Computed values

DFT (PBEsol) gives Cl substituting for Ni at the coincidence interface of NiAl(110) with N-terminated wurtzite AlN(000-1) (one solute atom per 0.93 nm², matched at 8:11 surface cells, rotated by 12.4°, AlN strained by 3.7% and -2.7%) (remark: not checked against measurements; an idealized interface, with no sites tried inside the AlN; the solute relaxes over 1 Å off that site) an E$_{seg}$ at the most stable segregation site, relative to a substitutional site in bulk NiAl (negative if bound) of -3.13 eV.
r2SCAN meta-GGA gives Ta substituting for Ni at the Σ5 (310)[001] symmetric tilt grain boundary in NiAl with the CsCl structure (substituting for Ni 1.4 Å from the boundary plane, one solute atom per 0.78 nm²) (remark: not checked against measurements) a solute segregation energy, referenced to a substitutional site in bulk NiAl (negative values favour segregation) of -0.89 eV.
r2SCAN meta-GGA predicts that substitutional W (for Ni) at the NiAl(110)‖Ta(110) coincidence interface with bcc Ta (one solute atom per 0.70 nm², matched at 2:3 surface cells, rotated by 0°, Ta strained by 0.1% and 0.1%) (remark: not checked against measurements; an idealized interface, with no sites tried inside the Ta) has an E$_{seg}$ at the most stable segregation site, relative to a substitutional site in bulk NiAl (negative if bound) of -0.86 eV.
RPBE gives the NiAl(110)/O-terminated α-quartz SiO$_2$(0001) coincidence interface with Mg substituted on Ni sites (one solute atom per 1.74 nm², matched at 15:8 surface cells, rotated by 30°, SiO2 strained by 2.9% and 0.8%) (remark: not checked against measurements; an idealized interface, with no sites tried inside the SiO2; the partner has distorted; the solute relaxes over 1 Å off that site) an E$_{seg}$ at the most stable segregation site, relative to a substitutional site in bulk NiAl (negative if bound) of -3.05 eV.
RPBE gives Co substituting for Ni at the NiAl(110)/Ta-terminated WC-type TaN(0001) coincidence interface (one solute atom per 1.51 nm², matched at 13:20 surface cells, rotated by 16.1°, TaN strained by 1.5% and -0.6%) (remark: not checked against measurements; an idealized interface, with no sites tried inside the TaN) an E$_{seg}$ at the most stable segregation site, relative to a substitutional site in bulk NiAl (negative if bound) of -0.02 eV.